KGaBr6 (#1) | HSE06 | theoretical direct band gap 3.455 eV